monoclinic HfS3 in P2_1/m, No. 11, -1.5% uniaxial strain along [010] by r2SCAN+D3(BJ) => longest Hf–neighbour distance in the first coordination sphere 2.703 Å, ⟨ε⊥⟩ 0.355 %